First-principles data

Compound; Space group; Case; Method; Result
RhAl; No. 221; substitutional Nb on the Rh site (NbRh); DFT (r2SCAN); "q_Bader(Nb) -0.58 e; Nb magnetic moment 1.12 μ_B; Ω_rel 7.5 Å3; shortest niobium-aluminum distance 2.64 angstrom; shortest niobium-rhodium distance 3.01 angstrom"
one Nb atom on free-standing pristine monolayer 1T-HfSe2; -; where it lands; r2SCAN+rVV10; "QTAIM charge of Nb 0.88 e; Hirshfeld spin moment of Nb 0.56 μ_B; total magnetic moment 1 μ_B; r_min(Nb–Se) 2.46 angstrom; r_min(Nb–Hf) 3.00 angstrom"
monoclinic ZrO2; P21/c; Nb on Zr's site next to Sc on Zr's site, charge 0, atom: Nb with 7 O at 1.88 to 2.31 Å, part of the defect; DFT (r2SCAN); ground-state Bader charge of Nb 2.81 e
baddeleyite-type HfO2; -; S–Nb complex (SO–NbHf), charge +1, on the O site with 3 Hf at 2.04 to 2.14 Å, atom: Nb with 6 O at 1.93 to 2.25 Å and 1 S at 2.32 Å, part of the defect; DFT (r2SCAN); ground-state Bader charge of Nb 2.67 e